compound & system & functional & remark & result \\
\hline
Si₀.₅Ge₀.₅(100)-2×1 with one H saturating the dangling bond of each dimer atom & etch step (*Ge)(*GeH)(*Si)SiF + HF(g) + H2O(g) → (*GeH)(*Si)SiF2 + *GeH + H2O(g) (HF breaking the Si-Ge back bond, with H2O as the proton's relay), at the Si that starts bonded to F at 1.61, Si at 2.36, Ge at 2.39 and Ge at 2.46 Å, whose 2.39 Å bond breaks, 1.22 nm² cell & r2SCAN+rVV10 & one random arrangement of the alloy; the saddle covers only a later part of the step & transition-state imaginary frequency ν‡ (lower limit) 217 cm-1 \\
α-cristobalite SiO₂(101) surface with a single-silanol density of 4.9 nm⁻² & reaction O-SiH3* + NH3 → O-SiH2(NH2)* + H2 (co-reactant's ligand exchange; following O-H* + SiH3(NiPr2) → O-SiH3* + HNiPr2; the grafted Si is bonded to one O of the surface), 1.63 nm² cell & r2SCAN+rVV10 & - & lower bound on the magnitude of the imaginary frequency at the transition state 755 cm-1 \\
H-terminated Si(001)-2×1 (except at the reaction site) & reaction B(CH3)3(g) → B(CH3)2* + CH3* (dissociative adsorption) at the two atoms of one dimer (bare Si and bare Si), 2.36 nm² cell & r2SCAN+rVV10 & so low a frequency is only rough & transition-state ν_imag (lower bound) 69 cm-1 \\
β-Si₃N₄(101̄0) with surface group densities of 4.5 nm⁻² for NH₂ and 4.5 nm⁻² for NH & etch step (*N)3Si(NH2) + HF(g) + HF(g) → (*N)2SiF(NH2) + *NH + HF(g) (HF breaking the Si-N back bond, with a second HF as the proton's relay), 1.32 nm² cell & r2SCAN+rVV10 & the saddle covers only a later part of the step; so low a frequency is only rough & transition-state imaginary frequency ν‡ (lower limit) 193 cm-1 \\
Ge(100)-(2×1), with one H on each dimer atom & etch step (*Ge)2(*GeH)GeH + H2O(g) + NH3(g) → (*Ge)2(*GeH)Ge(OH) + H2(g) + NH3(g) (H2O replacing H, with NH3 as the proton's relay), 1.28 nm² cell & r2SCAN+rVV10 & - & transition-state imaginary frequency ν‡ (lower limit) 725 cm-1 \\